Simulation summary

Hf1 O6 Sr2 Ti1 (Amm2) by LDA => E$_f$ -3.67 eV/atom
S2 Se2 Sn1 Ti1 (P3m1) by r2SCAN+rVV10 (remark: doubtful: it includes the strain energy of another functional's geometry) => E$_f$ -0.94 eV/atom
ordered ZrS$_{1.8}$Se$_{0.2}$ (P3m1) by PBE+D3(BJ) => m$_h$* (harmonic average over directions) 0.308 m₀
Nb1 S1 Se3 W1 (P3m1) by PBE+D3(BJ) => crystal density 7.616 g/cm3, ⟨d$_{NN}$⟩ 2.522 Å, unit cell dimension a 3.312 Å, unit-cell parameter c 12.52 Å, average Nb-site bond length (6 nearest neighbors) 2.574 Å
Ge5Si3 (P3m1), +0.8% uniaxial strain along [1-100] by Tersoff (force field) => E(ε) − E(0) 0.623 meV/atom, uniaxial stress (tension positive) 1.154 GPa
TiP (Fm-3m) by AM05 => E$_f$ -1.16 eV/atom [lab value: TiP (P63/mmc): formation enthalpy -282.8 kJ/mol (298 K, relative to red phosphorus)]
BiSbSTe2 (R3m) by PET-MAD-S 1.6+D3(BJ) (machine-learned potential) (remark: without LO-TO splitting) => highest phonon wavenumber at q = 0 (without LO–TO splitting) 199 cm⁻¹
Hg1 S1 Te4 (Pmmn), 6 GPa by r²SCAN (remark: doubtful) => average DOS within approximately ±0.4 eV of the Fermi level 0.404 states/eV per atom